Computed values

TaB2 in P6/mmm, O_{i} center, at 1 bar O2, assuming no compound formation by RPBE on rescaled r²SCAN geometries (remark: not checked against measurements; the real crystal is probably full of vacancies, unlike this ideal one) => log10 of the equilibrium concentration of dissolved O in atoms per host atom at 100 °C -31.0, log10 of the equilibrium concentration of dissolved O in atoms per host atom at 400 °C -19.3, log10 of the equilibrium concentration of dissolved O in atoms per host atom at 800 °C -13.9
MoS2, recoiling S atom, 2H polytype, bonded to 3 Mo, 150-atom cell at 0 K, at r2SCAN+rVV10's lattice, kicked along [0.8 -1 0.2 -0.14], 60° from pointing at a bonded neighbour, on a line that passes 1.4 Å from the S atom 2.8 Å ahead, one trajectory after a recoil of 13.1 eV by r²SCAN molecular dynamics => ΔE_pot at 3.82 fs (relative to the pristine crystal) 0.63 eV, ΔE_pot at 5.12 fs (relative to the pristine crystal) 1.07 eV, ΔE_pot at 7.79 fs (relative to the pristine crystal) 2.16 eV, ΔE_pot at 12.08 fs (relative to the pristine crystal) 3.99 eV, ΔE_pot at 18.51 fs (relative to the pristine crystal) 5.90 eV, ΔE_pot at 27.61 fs (relative to the pristine crystal) 6.84 eV
zinc diffusion along the (10-13)[1-210] symmetric tilt grain boundary in hexagonal close-packed ruthenium by GGA-PBEsol (remark: the same calculation in r2SCAN missed its lab check) => energy difference between substitutional Zn and the most stable state of Zn there 0.00 eV, relative energy of the substitutional Zn–vacancy pair on Ru sites, referenced to the most stable Zn state there 1.97 eV
a-Al2O3 functionalized with OH at 7.2 groups/nm², S atom (bonded to H and C, and to Al of the surface) of intact adsorbed HexSH, at a coverage of 0.45/nm² by r²SCAN+rVV10 (remark: one small patch, and a learned potential made the glass; the surface is metastable, as it has a lower form) => bonded S–H distance 1.35 Å, bonded S–C distance 1.82 Å, S(adsorbate)-Al(surface) bond distance 2.57 Å, vertical offset Δz from the highest non-H atom of the pre-adsorption surface 0.4 Å
Co substituting for W at the (112)[1-10] symmetric tilt grain boundary in C11b WSi2, most stable site, one solute atom per 0.82 nm² by r2SCAN meta-GGA => minimum Co-Si distance from the solute 2.33 Å, minimum Co-W distance from the solute 2.98 Å, atoms-in-molecules (AIM) charge of the Co solute atom -0.29 e, magnetic moment of the Co solute (Hirshfeld) 0.00 μ_B, cobalt solute atomic volume from Voronoi analysis 13.0 Å³
p(2×1)-O/Mo(110) (0.5 ML, threefold hollow), surface Mo atom (bonded to H, O and 10 Mo; 1.1 Å below the adsorbate-free surface's top heavy atom) beside intact adsorbed SiH3(NMe2), at a coverage of 0.89/nm² by r²SCAN+rVV10 (remark: at best metastable, as a reacted form is lower) => bonded Mo–H distance 1.89 Å, bonded Mo–O distance 2.09 Å, smallest bond length d(Mo–Mo) 2.62 Å, d_max(Mo–Mo) 3.21 Å
formation of [Ti(H3SiO4)(H2O)5]²⁺ from [Ti(H2O)6]³⁺ and H3SiO4⁻ in aqueous solution with release of H2O, ligand, in any protonation state: silicate by r²SCAN-D4/SMD//B3LYP-D4 with no outer waters (remark: the same calculation in ωB97M-V/SMD missed its lab check; the method's mean absolute error on like measurements is 10.1 log units) => log K for binding at 25 °C 23.9
TiN/Al0.67Sc0.33N/TiN stack in short circuit ((0001)-oriented wurtzite film, Ti-terminated (111) electrodes), 8 cation planes thick, ordered alloy with zigzag chains of the rarer cation, rock-salt TiN strained to fit the film, single domain, with In in place of all the outermost cations at its top interface, polarized away from the top interface, at the interface that the polarization points toward by r²SCAN+rVV10 (remark: not checked against measurements; the electrode is strained by up to 5.6%; an interface reacted) => number of contacts from film Sc to electrode Ti, normalized by interface area 25.3 per nm², minimum Sc(film)–Ti(electrode) interatomic distance d_min 2.79 Å, average Sc–Ti contact length (Sc in the film, Ti in the electrode) 3.68 Å, number of contacts from film Al to electrode Ti, normalized by interface area 21.7 per nm², minimum Al(film)–Ti(electrode) interatomic distance d_min 2.98 Å, average Al–Ti contact length (Al in the film, Ti in the electrode) 3.00 Å
Langmuir–Hinshelwood reaction between MoF5* and H* giving MoF4* and HF* on Mo/N-terminated beta-Mo2N(001) by r²SCAN+rVV10//rev-vdW-DF2 (remark: the same calculation in rev-vdW-DF2 missed its lab check; may include the slab's own magnetism; the path's real top is probably higher; only an estimate, as no saddle converged) => transition-state energy relative to the separately adsorbed reactants 1.88 eV
4H-SiC in P63mc, Al on Si's site next to Cl on C's site, 4H polytype, charge -2, on the C site with 4 Si at 1.88 to 1.90 Å and the Si site with 4 C at 1.88 to 1.89 Å by r2SCAN meta-GGA => average Bader charge of 2 C atoms 4.0 Å from the defect center -2.77 e, Bader partial charge q on one carbon atom lying 5.6 Å from the defect center -2.76 e
Ru2Al3 in I4/mmm, atomic site-swapping disorder, LRO parameter S = 0.75 (S = 1 ordered, S = 0 random), ferromagnetic starting moments, static lattice, direction-averaged, two-current model with spin channels in parallel by r²SCAN + Kubo-Greenwood on PBEsol geometries (remark: not checked against measurements; spin mixing could raise it; the true value may be far higher, owing to localization; some moments ended antiparallel, which may not be the lowest order; this functional tends to overestimate metals' moments; relaxed without spin) => electrical resistivity in the T → 0 limit 324 micro-ohm cm
Be at an Ta site in a-Ta39Al14N47, average over sites by r2SCAN meta-GGA (remark: not checked against measurements; a learned potential made the glass; only 2 sites gave a value; sites were chosen for an easy hop of the host's atom) => Em into a neighbouring V_Ta 0.25 eV
zinc-blende GaP in F-43m, Tc on Ga's site, charge -1, spin 1/2, about C3v symmetry, nucleus: P with 4 Ga at 2.35 to 2.37 Å, 6.02 Å from the atom with the most spin, mean of 3 alike by DD-PBE0 on HSE06 geometries => local spin population from Voronoi analysis 0.020 electrons
diamond cubic Si in Fd-3m, S_{Si}-F_{i}, charge 0, spin 1/2, about Cs symmetry, nucleus: Si with 4 Si at 2.36 to 2.37 Å, 5.88 Å from the atom with the most spin, mean of 3 alike by HSE06 hybrid DFT (remark: probably depends on the cell's size; sensitive to the k-mesh; the isotropic part lacks core polarization) => ²⁹Si A-tensor principal component of least magnitude -19.9 MHz, ²⁹Si principal hyperfine coupling constant (intermediate in magnitude) -20.0 MHz, largest-magnitude principal component of A(²⁹Si) -20.9 MHz
TaAl3 in I4/mmm, D0_22, constant P = 4 GPa, tension ∥ [001], other stress components relaxed, stress and strain relative to the hydrostatically compressed cell by r2SCAN meta-GGA (remark: past the first instability in r2SCAN) => true stress σ at a tensile strain of 17.5% 34.5 GPa, true stress σ at a tensile strain of 20% 36.1 GPa, true stress σ at a tensile strain of 22.5% 37.2 GPa, true stress σ at a tensile strain of 25% 37.6 GPa, true stress σ at a tensile strain of 27.5% 37.6 GPa, true stress σ at a tensile strain of 30% 37.1 GPa
the reaction IrF6* + Si* → IrF5* + SiF* on Ir(100) by RPBE//rev-vdW-DF2 (remark: this method puts whole depositions too far uphill) => energy change of the surface reaction, each species adsorbed on its own -3.10 eV